PBE0 run on orthorhombic Ta2VNbO10 (space group Amm2) finished: calculated min. direct gap = 4.026 eV
hybrid DFT (HSE06) run on tetragonal HfTiO4 (hafnium titanate) (space group P-4m2), at 12 GPa finished: calculated E_gap = 4.03 eV [expt.: HfTiO4 (orthorhombic, Pbcn): optical gap = 3.42 eV (film, as deposited, indirect allowed transition, XPS Hf:Ti 0.48:0.52, optical absorption)]
mBJ run on Pb5SSe4 (space group Immm), +3.6% uniaxial strain along [001] finished: average electron effective mass = 0.20 m₀
PET-OMat-S (machine-learned potential) run on tetragonal Co4Hf4Ge7 (space group I4/mmm), +1% biaxial strain in the (001) plane finished: elastic strain energy = 3.237 meV/atom, average of the two in-plane principal stresses (tension taken as positive) = 3.406 GPa
MACE-MPA-0 (machine-learned potential) run on rhombohedral Li4Au2SiSn (space group R3m) (remark: without LO-TO splitting) finished: top zone-centre optical mode = 367 cm⁻¹
DFT-PBEsol run on orthorhombic Ta2O5 (tantala) (space group Pmm2), +2% biaxial strain in the (001) plane finished: elastic strain energy = 11.45 meV/atom, average of the two in-plane principal stresses (tension taken as positive) = 7.607 GPa
DFT (r2SCAN) run on cubic K2SeBr6 (potassium hexabromoselenate) (space group Fm-3m), +1% uniaxial strain along [111] (remark: doubtful) finished: average electron effective mass = 0.36 m₀
DFT-PBE run on monoclinic RuFeS4 (space group P2/m), +0.5% biaxial strain in the (010) plane finished: calculated min. direct gap = 1.072 eV